With HSE06 on r2SCAN geometries, we obtain for an O atom (bonded to 3 In; 3.12 Å from the defect) at an O vacancy holding two H (charge +2; as one H on metal and a hydroxyl; the missing O was bonded to 2 In, 1 Ga and 1 Zn; nearest metals Zn at 2.0 Å, Ga at 2.1 Å, In at 2.6 Å, In at 2.7 Å and Ga at 3.3 Å) in reduced-density amorphous InGaZnO$_4$ (ρ = 4.75 g cm⁻³) (remark: such values missed their lab check; a learned potential made the glass) a ¹⁷O NMR quadrupolar coupling parameter C_Q of 5.58 MHz.